We ran PET-MAD-S 1.6 (machine-learned potential) on AgAu4In5 (Pm) (remark: doubtful: the cell and its end members may not have kept one structure) and found that its energy relative to the composition-weighted average of AgIn and AuIn in their Pm forms is -30.73 meV atom⁻¹.